{"compound": "monoclinic Gd2La2ON3", "space_group": "Pm", "method": "BEEF-vdW", "magnetic moment [μB per atom]": 1.7}
{"compound": "TaSnS3Se", "space_group": "P3m1", "method": "HSE06+D3(BJ)", "volume [Å³ per atom]": 20}
{"compound": "cubic CoPdSi", "space_group": "F-43m", "method": "PBEsol", "lowest optical phonon at the zone centre (negative if imaginary) [cm⁻¹]": 244.1, "electron-phonon coupling constant λ": 0.141, "electrons' mean free path at 300 K [nm]": 17.73}
{"compound": "monoclinic LiSc2TaO6", "space_group": "P2_1/c", "method": "AK13", "computed smallest direct gap [eV]": 4.514}
{"compound": "orthorhombic Ag4Al", "space_group": "Immm", "system": "under an applied pressure of 5 GPa", "method": "r²SCAN", "lattice constant a [Å]": 2.878, "lattice constant b [Å]": 3.884, "lattice constant c [Å]": 14.42, "density [g/cm³]": 9.446, "mean distance to the nearest neighbour [Å]": 2.796, "shortest distance from Al to its first shell of neighbours [Å]": 2.785}
{"compound": "ZnSiP2", "space_group": "P-4m2", "method": "vdW-DF3-opt2", "volume [Å³ per atom]": 19}
{"compound": "In3Al3P2Sb4", "space_group": "P3m1", "method": "r²SCAN", "lattice constant a [Å]": 4.339, "lattice constant c [Å]": 21.38, "density [g/cm³]": 4.642, "mean distance to the nearest neighbour [Å]": 2.601}
{"compound": "orthorhombic CuAl3Ga2O8", "space_group": "Imm2", "method": "r²SCAN", "remark": "doubtful", "hole mass (harmonic mean over directions) [m_e]": 4.915}
{"compound": "SiSbTe3", "space_group": "P21/m", "method": "r²SCAN+rVV10", "remark": "doubtful", "density of states within about 0.2 eV of the Fermi level [states/eV per atom]": 0.438}
{"compound": "rhombohedral CoPt2Al4", "space_group": "R-3m", "system": "under biaxial strain of +2.4% in the (0001) plane", "method": "MACE-MPA-0 (machine-learned potential)", "lowest optical phonon at the zone centre (negative if imaginary) [cm⁻¹]": 62.89}
{"compound": "rhombohedral RbTlO", "space_group": "R3m", "method": "PBEsol", "lowest optical phonon at the zone centre (negative if imaginary) [cm⁻¹]": 63.09, "mean electronic relative permittivity": 5.702, "long-wavelength refractive index (mean over directions)": 2.388}
{"compound": "In2S3", "space_group": "C2/m", "system": "+1% biaxial strain in the (001) plane", "method": "PBEsol", "remark": "doubtful", "static dielectric constant": 29, "observed": "unstrained In2S3 (I41/amd): static permittivity = 13.5"}
{"compound": "MgRhCuZn", "space_group": "Pmmm", "method": "PBEsol", "lowest optical phonon at the zone centre (negative if imaginary) [cm⁻¹]": 150.0, "electron-phonon coupling constant λ": 0.208, "electrons' mean free path at 300 K [nm]": 15.49}
{"compound": "monoclinic TaNbV10", "space_group": "C2/m", "method": "PET-OMat-S (machine-learned potential)", "bulk modulus [GPa]": 164}
{"compound": "rhombohedral SnSe2", "space_group": "R-3m", "method": "LDA", "lowest optical phonon at the zone centre (negative if imaginary) [cm⁻¹]": 106.7}
{"compound": "rhombohedral Ta4W", "space_group": "R-3m", "system": "uniaxial strain ε = -1.5% along [11-20]", "method": "r²SCAN", "computed band gap [eV]": 0.0}